Compound, Symmetry, Method, Bulk modulus B_0 [GPa]
K₄Fe₂O₅, P2₁/c, r²SCAN+U, 53
MnAsS₃, C2/m, r²SCAN+rVV10, 32
TiBe₃Cd₄Sn₈P₁₆, I4̄, r2SCAN, 70
Pd₄PbSb₃, Imm2, r2SCAN, 108
Ti2TaMo2, R-3m, r2SCAN, 184
VW₂B₄, Immm, r2SCAN, 327
LaScNiP₂, P6₃mc, r2SCAN, 111
Ba₂La₄CuPtO₁₀, Cmmm, r2SCAN, 124